DFT results

Compound	Symmetry	Case	Method	Result
Ca2Ag3Au5P4	Pm	-	DFT (PBEsol)	formation enthalpy -0.4 eV atom⁻¹
SnGe6STe6	Cm	point defect Te_Ge^0 (site 5 of 6), 42 atoms per supercell, pure elements as reference	MACE-MPA-0 (machine-learned potential)	E_form 0.6 eV